First-principles data

extra O atom at an interstitial site near the amorphous ZrO$_{2}$/amorphous SiO$_{2}$ interface, amorphous ZrO$_{2}$ layer, 0.6 Å away from interface 1, bonded to 2 oxygen when the charge is +2, and to 2 silicon and 1 zirconium when it is -2 by hybrid DFT (HSE06) (remark: one site in one model; the defect moves or rebonds away from this site; its depth differs with its charge; this method missed its lab check) => effective electron correlation energy, U_eff, of the defect in charge state +1 1.50 eV
initially clean W(110) surface with O at a coverage of 10.6 × 10¹⁴ cm⁻², recoil ejection of O from the surface, outward normal impulse on an outermost oxygen atom bound to the surface via 3 tungsten neighbors, recoil energy 7.486 eV, one trajectory in a 0.85 nm² simulation cell at 0 K by r2SCAN molecular dynamics => strongest attractive force pulling the oxygen atom back towards the surface 5.80 eV/Å, outward normal displacement of O at peak force 0.71 Å, ejection angle from the surface normal as the O clears the surface 10 °, in-plane E$_{k}$ of the O recoil as it escapes the surface 0.01 eV, E$_{kin}$ of the slab at the instant the ejected O clears the surface 0.13 eV, maximum displacement magnitude among slab atoms when the O recoil has just cleared the surface 0.12 Å
reaction Ti(N(CH3)2)2Cl2* → Ti(N(CH3)2)Cl2* + N(CH3)2* on Al-terminated Al3Ti(110) precovered with 2.9 CH3CH(CH2)CH3 per nm², surface cell area 1.4 nm² by harmonic transition-state theory on r2SCAN+rVV10//rev-vdW-DF2 (remark: the same calculation in rev-vdW-DF2 missed its lab check on clean surfaces' barriers; the layer rearranges into a higher form than its reference, and a lower one may exist; the search may have missed a lower arrangement of the layer; may be too fast, as any rise to the separated fragments isn't counted) => 200 °C forward rate constant, log10(k/s⁻¹) 5.7, 300 °C forward rate constant, log10(k/s⁻¹) 7.1, 400 °C forward rate constant, log10(k/s⁻¹) 8.1, log10 of the unblocked reaction probability per gas-surface encounter at 300 °C (no blocking by the layer) -4.9
clean wurtzite ZnO(10-10) surface, recoil ejection of O from the surface, 1.34 nm² cell at 0 K, topmost O with 3 O-Zn bonds to the surface, kick at 25° from the outward normal and a random open azimuth by PBEsol on r2SCAN geometries (remark: not checked against measurements) => neutral O removal energy at frozen geometry 6.48 eV
3C-SiC (F-43m) with Mg on 3.12% of the Si sites (1.5×10²¹ cm⁻³), periodic array of neutral dopants, at the undoped r2SCAN lattice, no spin-orbit coupling by HSE06 on r2SCAN geometries (remark: not checked against measurements; a negative gap means that bands overlap) => calculated gap between occupied and unoccupied bands of the doped supercell at the sampled k-points -0.150 eV
reaction RuCp2(g) + 1/2 [Al(N(CH3)2)3]2(g) → RuAl(s) + 2 CpH(g) + 3 CH3NCH2(g) + 1/2 H2(g) by r2SCAN+rVV10//rev-vdW-DF2 (remark: this method missed its lab check, putting depositions too far uphill) => Gibbs free energy change at 300 °C for gaseous reactants and products each at 1 bar 0.18 eV
β-Ga$_{2}$O$_{3}$, O-site S (S$_{O}$), 3-coordinate O site, mean O–Ga bond length 1.91 Å, spin-only moments 1 μB (charge +3) and 0 μB (charge +2) by DD-r2SCAN (remark: one charge is never the lowest (negative U); such values missed their lab check) => luminescence band width at 0 K for capture of an electron by the defect with charge +3 0.55 eV
Ru(dmbd)(CO)$_{3}$* → Ru(CO)$_{3}$* + dmbd* on Ru(10-15) at 5.9 NH per nm² precoverage, 1.69 nm² cell, dmbd: 2,3-dimethylbutadiene by rev-vdW-DF2 (remark: the layer rearranges into a higher form than its reference, and a lower one may exist; the search may have missed a lower arrangement of the layer) => breaking Ru-C bond distance at the TS 3.40 Å, magnitude of the imaginary vibrational wavenumber at the saddle point, slab kept rigid 28 1/cm, q$_{ads}$(TS), net Bader charge -1.14 e, ZPE difference between transition state and initial state -0.08 eV
Si(100)-(2×1), with one Cl on each dimer atom, F atom (in F5Ta; bonded to Ta; F-Ta 1.87 Å; one of 3 alike) of reacted TaF5 (turned into ClF5Ta (with Cl from the slab, on Si)), coverage 0.85 per nm² by HSE06 ΔSCF on r2SCAN+rVV10 geometries (remark: not checked against measurements; other products may be lower) => E$_{B}$(F 1s) minus mean E$_{B}$ of the 5 F bonded to Ta in gaseous TaF$_{5}$ -2.41 eV
α-phase Al$_{2}$O$_{3}$(0001) surface after hydroxylation, with an areal density of bridging OH of 15.3 nm⁻², reaction O-H* + VCl4 → O-VCl3* + HCl (first ligand exchange), 1.37 nm² surface cell by transition-state theory on HSE06-D3(BJ)//r2SCAN+rVV10 (remark: r2SCAN+rVV10 missed its lab check on barriers; other bonds change too) => base-10 logarithm of the rate constant (s⁻¹) at 100 °C, with the adsorbed state as the initial state -3.0, base-10 logarithm of the rate constant (s⁻¹) at 200 °C, with the adsorbed state as the initial state 0.4, base-10 logarithm of the rate constant (s⁻¹) at 300 °C, with the adsorbed state as the initial state 2.6, base-10 logarithm of the rate constant (s⁻¹) at 400 °C, with the adsorbed state as the initial state 4.2
gas-phase reaction Hf(CH3)2Cp2 + Si(NH2)4 → Hf(CH3)2(NH2)Cp + Si(NH2)3(cyclo[CHCHCHCHCH]), second reactant: a molecular model of an amino group; surface modeled: silicon nitride by ωB97M-V//ωB97X-D3(BJ) (remark: another of the model's groups binds in the highest saddle, which may lie too low) => ratio of the Eckart tunneling-corrected to the uncorrected rate constant for the highest TS at 100 °C 1, ratio of the Eckart tunneling-corrected to the uncorrected rate constant for the highest TS at 200 °C 1, ratio of the Eckart tunneling-corrected to the uncorrected rate constant for the highest TS at 300 °C 1, ratio of the Eckart tunneling-corrected to the uncorrected rate constant for the highest TS at 400 °C 1
4H-SiC (P63mc), F on C's site next to Ti on Si's site, 4H polytype, charge +3, on the C site with 4 Si at 1.88 to 1.90 Å and the Si site with 4 C at 1.88 to 1.89 Å by DFT (r2SCAN) (remark: such values missed their lab check) => initial-state C 1s core-level shift (CLS, binding-energy scale) from pristine bulk for one atom in the shell 3.1 Å from the defect center, higher in value of the shell's 2 site classes 1.43 eV, C 1s XPS binding energy shift from the pristine host (initial-state approximation, one atom 3.2 Å away from the defect center) 1.51 eV, C 1s XPS binding energy shift from the pristine host (initial-state approximation, one atom 3.3 Å away from the defect center) 1.64 eV, Si 2p XPS binding energy shift from the pristine host (initial-state approximation, one atom 3.3 Å away from the defect center) 1.12 eV, Si 2p XPS binding energy shift from the pristine host (initial-state approximation, one atom 3.4 Å away from the defect center) 1.11 eV, C 1s XPS binding energy shift from the pristine host (initial-state approximation, one atom 3.6 Å away from the defect center) 1.42 eV
AlSb (F-43m), recoiling Sb atom, bonded to 4 Al, 144-atom cell at 0 K, kicked about 3° off [111], 68° from pointing at a bonded neighbour, on a line that passes 2.3 Å from the Al atom 4.6 Å ahead, one trajectory after a recoil of 13.1 eV by r2SCAN molecular dynamics => E$_{kin}$ of the PKA at 79.61 fs 3.08 eV, E$_{kin}$ of the PKA at 113.7 fs 1.32 eV, E$_{kin}$ of the PKA at 172.14 fs 0.36 eV, E$_{kin}$ of the PKA at 254.92 fs 0.22 eV, E$_{kin}$ of the PKA at 386.4 fs 0.31 eV, E$_{kin}$ of the PKA at 576.32 fs 0.21 eV
HfAl$_{2}$O$_{5}$ in the amorphous state, reaction Hf-O + NH3 → Hf-NH2 + H-O of one molecule with one Hf-O bond, at one representative 2.07 Å Hf–O bond, attacked Hf coordinated by 7 O, leaving O by 1 Al and 2 Hf at 109° and 114° to that bond by r2SCAN on r2SCAN+rVV10 geometries (remark: the same calculation in r2SCAN+rVV10 missed its lab check on reaction energies; a learned potential made the glass; other bonds change too; the search is unsure in glasses with a metal; the molecule splits at another bond first; the attacked bond doesn't fully break) => ΔE$_{r}$ with respect to the isolated gas molecule and the empty glass host (exothermic if < 0) 2.15 eV
amorphous InGaZnO_x (In/Ga/Zn molar ratio 4/1/1), O atom (neighbours Ga at 2.04 Å (which has 5 O), In at 2.19 Å (4 O), In at 2.20 Å (4 O), In at 2.21 Å (5 O); 2.54 Å from the defect) at an O vacancy with one H 2.5 Å away (charge -1; as H on metal; the missing O was bonded to 4 In; the metals nearest to the vacant site are In at 1.9 Å, In at 2.0 Å, In at 2.0 Å, In at 2.4 Å and In at 3.7 Å) by DFT (r2SCAN) (remark: not checked against measurements; a learned potential made the glass; the structure isn't a minimum in HSE06; it may ionize in a larger cell; metals trap two of the electrons, and in HSE06 such forms are almost never as stable as charge +1; includes a lasting rearrangement of the glass; without the cell's charged background, about 0.2 eV higher per unit of positive charge; with the core hole its sign may differ) => ΔE$_{B}$(O 1s, initial state) with respect to the pristine-film O average 0.50 eV, initial-state oxygen 1s core-electron binding energy minus that of the same atom without the defect 0.34 eV
Mo(110) (clean surface), N atom (bonded to 2 C and Hf; one of 2 alike) of intact adsorbed HfCp(NMe2)3, surface coverage 0.89 nm⁻² by r2SCAN on r2SCAN+rVV10 geometries (remark: partly dissociated, with a bond stretched by over 18%) => ground-state Bader charge of N -1.29 e, q$_{Bader}$(N) with the core hole (hole charge included) -1.19 e, ΔN$_{Bader}$ of the adsorbate (core-hole state minus ground state, overestimates charge transfer) 0.74
ordered In$_{0.75}$Al$_{0.25}$As (P-43m, No. 215), Al-site Pd (Pd$_{Al}$), chemically ordered alloy, growth conditions giving the lowest formation energy, Δμ(Pd) = -0.78 eV, Δμ(Al) = -1.06 eV with respect to elemental Pd and Al by r2SCAN+rVV10 with HSE06 band edges (remark: not checked against measurements) => formation energy E$_{f}$ of the defect with charge +2 for a Fermi level at the top of the valence band 1.92 eV, formation energy E$_{f}$ of the defect with charge +1 for a Fermi level at the top of the valence band 1.96 eV, formation energy E$_{f}$ of the defect with charge 0 for a Fermi level at the top of the valence band 2.28 eV, formation energy E$_{f}$ of the defect with charge -1 for a Fermi level at the top of the valence band 2.95 eV, formation energy E$_{f}$ of the defect with charge -2 for a Fermi level at the top of the valence band 4.09 eV, formation energy E$_{f}$ of the defect with charge -3 for a Fermi level at the top of the valence band 5.58 eV
[MoO$_{2}$(C$_{2}$O$_{4}$)(OH)(H$_{2}$O)]⁻ + C$_{2}$H$_{2}$O$_{4}$ = [MoO$_{2}$(C$_{2}$H$_{2}$O$_{4}$)(C$_{2}$O$_{4}$)(OH)]⁻ + H$_{2}$O (aqueous), ligand, in any protonation state: oxalate by ωB97M-V/C-PCM//B3LYP-D4 with no outer waters (remark: not checked against measurements, and ωB97M-V/SMD's mean absolute error on binding constants is 9.3 log units) => decadic logarithm of K$_{eq}$ at 25 °C -2.0
B1 MgO, Na-Li pair (Na$_{Mg}$–Li$_{Mg}$), charge 0, spin 1, about C2v symmetry, nucleus: O with 6 Mg at 2.10 to 2.17 Å, 2.73 Å from the atom with the most spin, mean of 2 alike by hybrid DFT (HSE06) (remark: HSE06, which gave the structure, may spread the hole too far) => principal component of A(¹⁷O) with the smallest absolute value 3.50 MHz, intermediate-magnitude principal value of the ¹⁷O hyperfine tensor 3.52 MHz, ¹⁷O HFC principal value A$_{ii}$ (greatest in magnitude) -28.9 MHz, core spin-polarisation contribution to A$_{iso}$(¹⁷O) 9.12 MHz
amorphous HfO2 with 6.7 OH per nm², Cl atom (bonded to Hf of the surface) of reacted GeCl4 (split into Cl3Ge (on O) and Cl (on Hf)), coverage 0.84 per nm² by HSE06 ΔSCF on r2SCAN+rVV10 geometries (remark: its lab check passed, but had no case like this; one small patch, and a learned potential made the glass; other products may be lower) => Cl 2p3/2 core-level binding energy (CLBE, from the surface's pre-adsorption vacuum level, aligned to one measured peak) 202.80 eV
ZB GaAs, vacancy-Si pair (V$_{Ga}$–Si$_{Ga}$), charge -1, spin 1/2, about C1 symmetry, nucleus: As with 3 Ga at 2.42 to 2.46 Å, 3.6 Å from the atom with the most spin by r2SCAN on HSE06 geometries => C$_{Q}$(⁷⁵As) -41.3 MHz, net unpaired spin inside the atomic Voronoi polyhedron 0.101 electrons
wurtzite-phase Al$_{0.67}$Sc$_{0.33}$N(0001) layer between two tungsten (110) contacts held at the same potential, 8 cation planes thick, ordered alloy with zigzag chains of the rarer cation, bcc W strained to fit the film, abrupt single-domain model, with 2/3 N added for each outermost cation at its top interface, polarized toward the top interface by PBEsol on r2SCAN+rVV10 geometries (remark: not checked against measurements) => top-contact Schottky barrier for electrons minus that of the stoichiometric contact 0.48 eV
amorphous InGaZnO_x (In/Ga/Zn molar ratio 1/4/1), Ga atom (bonded to 4 O at 1.82 to 1.85 Å) (the higher in coupling of 2 such), pristine, quenched model 4 by LAK on r2SCAN geometries (remark: such values missed their lab check; a learned potential made the glass) => ⁷¹Ga C_Q 13.1 MHz
shorted metal-ferroelectric-metal structure of Pca2_1 HfO$_{2}$(111) with Ru(0001) as top and bottom electrodes, 6 cation planes thick, hcp Ru strained to fit the film, abrupt single-domain model, polarization counted from cubic fluorite, with 1/2 O removed and 1/2 N added for each outermost cation at its top interface by RPBE on r2SCAN+rVV10 geometries (remark: not checked against measurements; such voltages were far off in lab checks, mostly with the wrong sign) => built-in voltage (Φ$_{Bn}$,top − Φ$_{Bn}$,bottom)/q at D = 0 -0.19 V